DFT results

We ran r2SCAN meta-GGA on Hg₂Ta₂O₇ [P3₁21, no. 152] and found that its formation energy per atom is -2.11 eV per atom.
When AgHf₈C₄S₈ [P3̄m1, no. 164] is calculated with r2SCAN meta-GGA, the formation energy per atom is -1.36 eV per atom.
We ran r2SCAN+rVV10 on ThZrBi [I4/mmm, no. 139] and found that its formation energy per atom is -0.53 eV per atom.
When CrUO₆ [C2/m, no. 12] is calculated with r2SCAN+rVV10, the formation energy per atom is -2.48 eV per atom.
We ran r2SCAN meta-GGA on Ti₃Ta₂Re₄Pd [P4/mmm, no. 123] and found that its formation energy per atom is -0.51 eV per atom.
When ThS₂ [P6₃/mmc, no. 194] is calculated with HSE06+D3, the formation energy per atom is -1.77 eV per atom. When ThS2 (Pnma) is measured, the formation enthalpy is -626.3 kJ/mol (298 K).
We ran r2SCAN meta-GGA on BaSO₄ [I4₁/amd, no. 141] and found that its formation energy per atom is -2.41 eV per atom. Measurements on BaSO4 (barite, Pnma) find a formation enthalpy of -1465 kJ/mol (298 K).
When Ba₃Sc₂Cu₆In₂O₅ [Pmm2, no. 25] is calculated with r2SCAN meta-GGA, the formation energy per atom is -1.76 eV per atom.
We ran r2SCAN+rVV10 on ordered CsIn₀.₅Al₀.₅F₃ [Fm3̄m, no. 225] and found that its formation energy per atom is -3.21 eV per atom.
When ZnAl₂As₂Te [Cc, no. 9] is calculated with r2SCAN meta-GGA, the formation energy per atom is -0.56 eV per atom.
When BiZnReO₇ [P3̄, no. 147] is calculated with r2SCAN+rVV10, the formation energy per atom is -1.40 eV per atom.
We ran r2SCAN meta-GGA on AlSi29C29N [Cm] and found that its formation energy per atom is -0.32 eV per atom.